Simulation summary

Crystal & Space group & System & Method & Remark & Total spin moment ms of the cell [μB] & Highest spin magnetic moment among all atomic sites [μB] \\
\hline
chromium nitride (CrN) & I4/mmm, No. 139 & Ti substituting for Cr (Ti_{Cr}), on 1 of 16 sublattice sites & TASK & doubtful: the moment doesn't fit the electron count, so bands are partly filled on this k-mesh & 3.166 & 2.963 \\
CaAlSiN₃ & P2₁, No. 4 & neutral vacant Si site (Vac_{Si}), 36-atom supercell & r2SCAN+rVV10 & - & 4 & 0.664 \\
cadmium zinc iodide (CdZnI₄) & P-4m2, No. 115 & Ga substituting for Zn (Ga_{Zn}), on 1 of 4 sublattice sites & DSH & doubtful & 0.500 & 0.157 \\
radium hafnium sulfide (RaHfS₃) & Pm, No. 6 & neutral native Hf interstitial (Hfᵢ), 30-atom supercell & DFT-LDA & doubtful: the moment doesn't fit the electron count, so bands are partly filled on this k-mesh & 1.09 & 0.498 \\